Calculated properties

CH3CC(O)CCHCHC/Ir(111) adsorption system
functional: rev-vdW-DF2
net atoms-in-molecules (AIM) charge of the adsorbate: -0.80 e
work-function difference between the surface with and without the adsorbate, one adsorbate per 1.03 nm²: -0.21 eV
highest adsorbate normal-mode frequency (harmonic approximation): 3016 cm⁻¹

amorphous form of InGaZnO4, O atom (bonded to 2 In and 1 Ga; 3.98 Å from the defect) at interstitial H (charge +1; as a hydroxyl; nearest metals Ga at 2.3 Å, In at 2.7 Å, In at 2.8 Å, Ga at 2.8 Å and In at 3.0 Å)
functional: r²SCAN
remark: not checked against measurements; a learned potential made the glass; without the cell's charged background, about 0.2 eV higher per unit of positive charge; with the core hole its sign may differ
ΔEB(O 1s, initial state) with respect to the pristine-film O average: 0.05 eV
change in the atom's initial-state O 1s binding energy on introducing the defect: 0.04 eV